1. Zn₂AsBr (R3m), (112̄0) surface, 10.1 Å film: LDA electron affinity χ 4.47 eV
2. HfGeO$_4$ (Cmmm), (100)-oriented surface, 12.9 Å thick film: MACE-MPA-0 (machine-learned potential) specific surface energy 0.66 J/m^2
3. NbRu$_2$Al (P4/mmm), (110)-oriented surface, 4.3 Å thick film: GGA-PBEsol electron work function 4.37 eV
4. Ni2B (I4/mcm), neutral B vacancy, 24-atom cell, B-rich: GGA-PBEsol E$_f$ 1.48 eV
5. InAl$_2$P$_3$ (Imm2), Va$_{P}^{0}$ (next to 3 Al and 1 In), supercell size: 30 atoms: revPBE total spin magnetic moment of the cell 0.999 μB, maximum spin magnetic moment on a single atom 0.062 μB
6. B$_6$P$_5$As (Cm), As$_{P}^{0}$ (site 5 of 5), 36-atom supercell, referenced to the pure elements: GGA-PBEsol E$_f$ 0.92 eV
7. CdB$_4$Sn (Pmmm), Li$_{Cd}$, on 1 of 4 sublattice sites: optB88-vdW average DOS within approximately ±0.4 eV of the Fermi level 0.261 states/eV per atom
8. YSc$_2$N$_3$ (Immm), (001)-oriented surface, 19.5 Å thick film: PET-OMat-S (machine-learned potential) specific surface energy 2.75 J/m^2
9. CsGaS$_2$-mC16, (001)-oriented surface, 8.3 Å thick film: HSE06@PBE electron affinity χ 2.30 eV
10. In3AsSb2 (Imm2), (010) surface, 13.8 Å film: PBE0+D3(BJ) electron affinity χ 3.89 eV
11. NaInSeTe (C2/m), (100)-oriented surface, 8.0 Å thick film: PET-OMAD-S (machine-learned potential) specific surface energy 0.13 J/m^2
12. Zr$_4$CN$_3$ (Pm$\bar{3}$m): SevenNet-0 (machine-learned potential) ΔH$_f$ -1.53 eV/atom
13. Fe$_2$CoNi (Cm): LDA average DOS within approximately ±0.2 eV of the Fermi level 0.996 states/eV per atom, average Fermi velocity 2.434 10⁵ m/s, spin polarization near the Fermi level -56.95 %, maximum spin magnetic moment on a single atom 2.538 μB
14. ordered Si$_{0.5}$Ge$_{0.25}$Sn$_{0.25}$ (P$\bar{4}$m2): SCAN computed maximum gap around the Fermi energy 0.416 eV, computed energy separation between the highest filled and lowest empty states 0.416 eV
15. NbW$_4$ (I4/mmm), Nb$_{W}^{0}$ (next to 4 Nb and 4 W), in the tungsten-rich limit, using a cell of 25 atoms: GGA-PBEsol E$_f$ 0.20 eV
16. ordered Ge$_{1.5}$Si$_{1.5}$N$_4$ (Imm2), Va$_{N}^{0}$ (site 4 of 4), supercell size: 28 atoms: GGA-PBE computed maximum gap around the Fermi energy 0.779 eV, computed energy separation between the highest filled and lowest empty states 0.000 eV